Fe5CoRh2 in I4/mmm, No. 139; r²SCAN; formation energy -0.20 eV per atom
Sr3CaFe4O12 in P4/mmm; r2SCAN+U; formation energy -2.22 eV per atom
Co2Ru2Ir5 in P-1, No. 2; r²SCAN; formation energy 0.04 eV per atom
Na2Cr2As2H in I4/mmm, No. 139; r²SCAN; formation energy -0.50 eV per atom
SrTi2N3 in Immm, No. 71; r²SCAN; formation energy -1.67 eV per atom
CsKWSe4 in P21/m, No. 11; r2SCAN+rVV10; formation energy -1.00 eV per atom
Y6AgS5 in C2/m, No. 12; r²SCAN; formation energy -1.92 eV per atom
MgGa5 in C2/m, No. 12; r²SCAN; formation energy 0.02 eV per atom
NaAg2PuCl6 in R-3, No. 148; r2SCAN+U; formation energy -1.63 eV per atom
CuZnP in P3m1, No. 156; r²SCAN; formation energy -0.14 eV per atom
BaMg2Zn3 in Cmcm, No. 63; r²SCAN; formation energy -0.18 eV per atom
VP2O4Cl7 in P-1, No. 2; r2SCAN+rVV10; formation energy -1.59 eV per atom